DFT (r2SCAN) run on tetragonal Mo5WNb4 (P4/mmm, tetragonal), neutral Nb-on-W antisite, supercell of 40 atoms finished: mean radial shift ⟨Δr⟩ of the defect's first neighbours (negative if inward) = 0.016 angstrom, maximum host-atom displacement = 0.016 angstrom
hybrid DFT (HSE06) run on rhombohedral gold(III) oxide chloride (R-3, rhombohedral), neutral Cl-on-Au antisite, supercell of 36 atoms finished: mean radial shift ⟨Δr⟩ of the defect's first neighbours (negative if inward) = -0.034 angstrom, maximum host-atom displacement = 0.174 angstrom
DFT (r2SCAN) run on tetragonal Al3Ir4Hf (P4/mmm, tetragonal), neutral Al-on-Hf antisite, supercell of 32 atoms finished: mean radial shift ⟨Δr⟩ of the defect's first neighbours (negative if inward) = -0.057 angstrom, maximum host-atom displacement = 0.069 angstrom
DFT (r2SCAN) run on trigonal Al9CuMoW (P312, trigonal), neutral Mo-on-Al antisite (site 2 of 4), supercell of 36 atoms finished: mean radial shift ⟨Δr⟩ of the defect's first neighbours (negative if inward) = 0.012 angstrom, maximum host-atom displacement = 0.036 angstrom
DFT (r2SCAN) run on La2CoNiN (P4/mmm), neutral N vacancy, 30-atom cell finished: mean radial shift ⟨Δr⟩ of the defect's first neighbours (negative if inward) = -0.164 angstrom, maximum host-atom displacement = 0.164 angstrom
DFT (r2SCAN) run on orthorhombic CdMg3CsAs3 (Pmm2, orthorhombic), neutral Cd monovacancy, supercell of 32 atoms finished: mean radial shift ⟨Δr⟩ of the defect's first neighbours (negative if inward) = -0.071 angstrom, maximum host-atom displacement = 0.136 angstrom
DFT (r2SCAN) run on trigonal NbTiZr4N6 (P3m1, trigonal), neutral N monovacancy (site 5 of 6), supercell of 48 atoms finished: mean radial shift ⟨Δr⟩ of the defect's first neighbours (negative if inward) = -0.006 angstrom, maximum host-atom displacement = 0.040 angstrom
DFT (r2SCAN) run on tetragonal Sn4ZrHf2Au4 (I-42m, tetragonal), neutral Sn monovacancy (site 2 of 2), supercell of 33 atoms finished: mean radial shift ⟨Δr⟩ of the defect's first neighbours (negative if inward) = -0.110 angstrom, maximum host-atom displacement = 0.220 angstrom
DFT (r2SCAN) run on tetragonal PtTa (P4/nmm, tetragonal), neutral Pt-on-Ta antisite, supercell of 32 atoms finished: mean radial shift ⟨Δr⟩ of the defect's first neighbours (negative if inward) = 0.009 angstrom, maximum host-atom displacement = 0.024 angstrom
DFT (r2SCAN) run on Hf5ZrN6 (R32), neutral Zr vacancy, 48-atom cell finished: mean radial shift ⟨Δr⟩ of the defect's first neighbours (negative if inward) = 0.069 angstrom, maximum host-atom displacement = 0.070 angstrom
DFT (r2SCAN) run on GaAl7As4Sb4 (R3m), neutral Ga-on-Al antisite (site 3 of 7), 48-atom cell finished: mean radial shift ⟨Δr⟩ of the defect's first neighbours (negative if inward) = -0.007 angstrom, maximum host-atom displacement = 0.016 angstrom
r²SCAN+D3(BJ) run on hexagonal WNb2TaS8 (P-6m2, hexagonal), neutral S monovacancy (site 3 of 4), supercell of 48 atoms finished: mean radial shift ⟨Δr⟩ of the defect's first neighbours (negative if inward) = 0.144 angstrom, maximum host-atom displacement = 0.392 angstrom